DFT results

1. HfZrTi2O8 (space group Pm): optB88-vdW (remark: doubtful: it includes the strain energy of another functional's geometry) energy of mixing from ZrTiO4 and HfTiO4 in the Pmn21 structure 0.657 meV/atom